Within r2SCAN+rVV10, a Cl atom (bonded to 3 Pt of the surface; one of 2 alike) of the adsorbed product of the step WCl4* → WCl3* + Cl* (earlier: WCl5 dissociates at its bond to Cl) on bare Pt(111) (coverage 0.94 per nm²) (remark: the program warned about the relaxation's electronic state; the product may have lower forms) is found to have a shortest bond length Cl-Pt (to the surface) of 2.46 Å, a longest bond length Cl-Pt (to the surface) of 2.50 Å and a height above the adsorbate-free surface's top heavy atom of 1.8 Å.